formula; space group; case; theory; remark; result
amorphous Ga-Zn-O with Ga:Zn = 1:2; -; "Zn atom (bonded to 4 O; 3.24 Å from the defect) at an O vacancy holding two H (charge 0; as two H on metals; the missing O was bonded to 1 Ga and 3 Zn; nearest metals Ga at 1.8 Å, Zn at 2.1 Å, Zn at 2.2 Å, Zn at 3.1 Å and Zn at 3.2 Å)"; r2SCAN; "such values missed their lab check; a learned potential made the glass; includes a lasting rearrangement of the glass"; "⁶⁷Zn quadrupole coupling constant (C_Q) 37.9 MHz; ηQ 0.17"
(101) surface of α-cristobalite SiO2 with 4.9 Q³ silanols/nm²; -; band of the Si-O stretch of OH bonded to In and Si (one mode per cell) at the reacting site after the step O-H* + InMe3 → O-InMe2* + CH4, A_cell = 1.6 nm²; r2SCAN+rVV10; the product may have lower forms; "avg. bond length (stretching bonds) 1.660 Å; Cartesian harmonic force constant k coupling the two atoms along their bond 21.0 eV/Å²"
Ni2Al3; P-3m1; vacancy-mediated migration of Mn, Ni-site species + V_Ni pair, chemical-potential range cut off by elemental precipitation or spontaneous vacancies, stability against other compounds not imposed; RPBE on r2SCAN geometries; "the same calculation in r2SCAN missed its lab check; the whole cell distorts, so it may depend on the cell's size; diffusion in real samples may be far faster"; "Q with thermal equilibrium vacancies (Ni-rich limit) 4.07 eV; Q with thermal equilibrium vacancies (Al-rich limit) 2.58 eV"
gaseous Zn(NCO); -; name: (isocyanato)zinc; binary-encounter-Bethe (BEB) theory on G0W0 levels//ωB97X-D3(BJ); not checked against measurements; "total electron impact ionisation cross-section at 70 eV 7.74 Å²; total electron impact ionisation cross-section at 100 eV 7.89 Å²; total electron impact ionisation cross-section at 200 eV 6.94 Å²; total electron impact ionisation cross-section at 500 eV 4.59 Å²; total electron impact ionisation cross-section at 1000 eV 2.96 Å²"